DFT results

ScMnPt2 (P4/mmm), -2.4% biaxial strain in the (001) plane by PBEsol+SOC → density of states within about 0.2 eV of the Fermi energy 0.477 states/eV per atom, largest local spin magnetic moment μ_spin 3.471 Bohr magnetons, max. abs. orbital moment on a single atom 0.044 Bohr magnetons
Ba4PtSeI2 (P2/m, #10), same cell size and shape as Ba4PtSI2 by r2SCAN → density of states within about 0.2 eV of the Fermi energy 0.664 states/eV per atom
Sc4Co3 (R-3m), on the lattice of Sc4Ir3 by PBEsol → density of states within about 0.2 eV of the Fermi energy 0.699 states/eV per atom, G_Hill 29.79 GPa, E_Hill 77.08 GPa, elastic tensor component C11 105.1 GPa, elastic tensor component C12 40.02 GPa, elastic tensor component C13 49.20 GPa
NbW7 (P4/mmm, #123), [110] axis strained by +3.6%, remaining dimensions unchanged by LDA → density of states within about 0.2 eV of the Fermi energy 0.399 states/eV per atom
MgY2Ni4Si3 (P-4m2, #115) by r2SCAN → density of states within about 0.2 eV of the Fermi energy 0.609 states/eV per atom
Ti2Bi (I4/mmm, #139) by r2SCAN → density of states within about 0.2 eV of the Fermi energy 1.045 states/eV per atom
Fe3Co2 (P-3m1), -1.5% biaxial strain in the (0001) plane by BEEF-vdW → density of states within about 0.2 eV of the Fermi energy 0.626 states/eV per atom, spin polarisation in the vicinity of the Fermi level -58.48 %, largest local spin magnetic moment μ_spin 2.731 Bohr magnetons
Au4Ga3Bi3 (P3m1, #156), (0001) in-plane biaxial strain of +1%, no out-of-plane cell relaxation by PBEsol → density of states within about 0.2 eV of the Fermi energy 0.394 states/eV per atom, energy difference ΔE with respect to the unstrained lattice 2.512 meV per atom, mean in-plane normal stress in the tension-positive convention 1.706 GPa
Ir2CuAl4 (R-3m, #166) by LDA → density of states within about 0.2 eV of the Fermi energy 0.269 states/eV per atom
CaAl2 (R-3m, #166) by PBEsol → density of states within about 0.2 eV of the Fermi energy 0.499 states/eV per atom
TaRuCoGa (F-43m, #216), (111) in-plane biaxial strain of +2%, no out-of-plane cell relaxation by HSE06 → density of states within about 0.2 eV of the Fermi energy 0.247 states/eV per atom, spin polarisation in the vicinity of the Fermi level 99.52 %, largest local spin magnetic moment μ_spin 1.551 Bohr magnetons
AgPd2Zn (Fm-3m, #225) by LDA → density of states within about 0.2 eV of the Fermi energy 0.193 states/eV per atom